formula & system & method & remark & result \\
\hline
hydroxylated α-cristobalite SiO$_{2}$(101) (single silanols, 4.9 OH/nm²) & reaction O-SiH2I* + H → O-SiH2* + HI (ligand's removal by a hydrogen atom; following O-H* + SiH2I2 → O-SiH2I* + HI; the grafted Si is bonded to one O of the surface), A$_{cell}$ = 1.63 nm² & r²SCAN+rVV10 & not checked against measurements; no other adsorption site was searched & pre-reaction adsorption energy (negative = energetically favorable) -0.06 eV \\
Si(111), with one H on each top Si atom & etch step (*Si)GeI3 + HCl(g) → *SiH + GeI3Cl(g) (HCl breaking the last Ge-Si back bond), 1.15 nm² cell & HSE06-D3(BJ)//r²SCAN+rVV10 with a ωB97M-V cluster correction & not checked against measurements & adsorption energy of the reactant in the initial state, negative when bound -0.24 eV; reaction energy from the separated reactants to the separated products 0.38 eV; energy change from the separated reactants to the products as adsorbed, desorption not included 0.00 eV; product desorption energy 0.39 eV \\
hydrogen-passivated Si$_{0.5}$Ge$_{0.5}$(100)-2×1 surface with a single H bonded to every dimer atom & etch step (*Ge)(*GeH)(*Si)Si(OH) + H2O(g) → (*GeH)(*Si)Si(OH)2 + *GeH (H2O breaking the Si-Ge back bond), Si site with initial bond lengths Si–O 1.66 Å, Si–Si 2.36 Å, Si–Ge 2.40 and 2.47 Å, cleavage of the 2.40 Å bond, 1.22 nm² surface cell & r²SCAN+rVV10 & not checked against measurements; one random arrangement of the alloy & energy of adsorption before reaction (negative = favourable) -0.53 eV; product energy relative to the separated reactants -0.22 eV; reaction energy E$_{rxn}$ of product formation at the best site located, referenced to infinitely separated reactants -0.27 eV \\
clean AlN(000-1) 2x2, Al adatom model & reaction Ga(C2H5)3(g) → Ga(C2H5)2* + C2H5* (dissociative adsorption; Ga(C2H5)2 goes to the N rest atom and C2H5 to the Al adatom) at an adatom and the nearest rest atom (bare Al and bare N), in-plane supercell area 1.00 nm² & RPBE//r²SCAN+rVV10 & not checked against measurements & ΔE$_{ads}$ before reaction (negative if bound) -1.18 eV; reaction energy from separated reactants to product -2.34 eV \\
hydroxylated m-HfO$_{2}$(-111) with 2.3 terminal and 2.3 bridging OH/nm² & etch step HCl(g) → Cl (on 1 Hf) + H (on 1 O) (HCl splitting its H-Cl bond, starting over Hf and O), 1.31 nm² slab cell & r²SCAN+rVV10 & not checked against measurements & adsorption energy of the reactant in the initial state, negative when bound -0.61 eV; reaction energy relative to the separated reactants -1.68 eV \\
H-covered Ge(110) surface, apart from the reacting sites & reaction SiH3CH3(g) → SiH3* + CH3* (dissociative adsorption) at two bonded surface atoms (bare Ge and bare Ge), in-plane supercell area 1.36 nm² & rev-vdW-DF2//r²SCAN+rVV10 & not checked against measurements & ΔE$_{ads}$ before reaction (negative if bound) -0.36 eV; reaction energy from separated reactants to product -1.11 eV \\
clean GaAs(001)-β2(2×4) & reaction GaCl3(g) → GaCl2* + Cl* (dissociative adsorption; GaCl2 goes to the Ga atom and Cl to the As atom) at a threefold atom at the trench's edge and the dimer atom that it bears (bare Ga and bare As), 2.55 nm² cell & rev-vdW-DF2//r²SCAN+rVV10 & not checked against measurements & ΔE$_{ads}$ before reaction (negative if bound) -1.41 eV; E$_{rxn}$ at the most stable site found (product vs. separated reactants) -1.05 eV \\
α-AlF3(01-12) with one added AlF3 unit & ligand transfer F* + Al(CH3)3 → CH3* + AlF(CH3)2, which hands CH3 to the added Al atom (originally bonded to 5 F), 1.92 nm² cell & r²SCAN+rVV10 & not checked against measurements & adsorption energy of the reactant in the initial state, negative when bound -1.96 eV; reaction energy from the separated reactants to the separated products -0.31 eV; energy change from the separated reactants to the products as adsorbed, desorption not included -2.48 eV; product desorption energy 2.17 eV \\
α-Al$_{2}$O$_{3}$(0001) slab with a fluorinated surface holding 15.3 F per nm² & ligand transfer F* + BCl3 → Cl* + BFCl2, which hands Cl to a top Al atom (originally bonded to 3 O and 3 F; already with 1 Cl in place of as many F), 1.37 nm² slab cell & rev-vdW-DF2//r²SCAN+rVV10 & not checked against measurements & adsorption energy of the reactant in the initial state, negative when bound -0.28 eV; reaction energy from the separated reactants to the separated products, in the surface's lowest form found 0.72 eV \\
adsorbate-free anatase TiO$_{2}$(001) & etch step CF4(g) → CF3 (on 1 O and 1 Ti) + F (on 1 Ti) (CF4 breaking its C-F bond), 1.28 nm² slab cell & ωB97M-V//r²SCAN+rVV10 & not checked against measurements & adsorption energy of the reactant in the initial state, negative when bound -0.25 eV; reaction energy relative to the separated reactants -2.62 eV \\
adsorbate-free Si$_{0.75}$Ge$_{0.25}$(001)-(2×1) with its in-plane lattice constrained to that of Si (−1.0%) & reaction SiH4(g) → SiH3* + H* (dissociative adsorption) at the two atoms of one dimer (bare Ge and bare Ge), in-plane supercell area 2.36 nm² & rev-vdW-DF2//r²SCAN+rVV10 & not checked against measurements; one random arrangement of the alloy & ΔE$_{ads}$ before reaction (negative if bound) -0.33 eV; reaction energy from separated reactants to product -1.26 eV \\
hydrogen-terminated GaN(0001) surface & reaction CH3(g) + H* → CH4(g) (abstraction by a radical) at a surface Ga atom, θ(H) = 3/4, in-plane cell area 1.05 nm² & HSE06-D3(BJ)//r²SCAN+rVV10 & not checked against measurements & ΔE$_{ads}$ before reaction (negative if bound) -0.86 eV; reaction energy from separated reactants to separated products -1.17 eV; E$_{rxn}$ with the gaseous product still adsorbed, relative to the separated reactants -1.55 eV; desorption energy of the gaseous product 0.38 eV \\